{"compound": "TiPt4", "space_group": "R-3m, no. 166", "method": "r²SCAN+rVV10", "remark": "doubtful: it includes the strain energy of another functional's geometry", "E_f [eV atom⁻¹]": -0.38}